| Crystal | Symmetry | System | Theory | Specific surface energy [J/m^2] |
|---|---|---|---|---|
| Ti4InN2 | Cmcm | (001) surface | r²SCAN | 1.76 |
| Y3MgN2 | P63/mmc | (0001) surface | r²SCAN | 0.91 |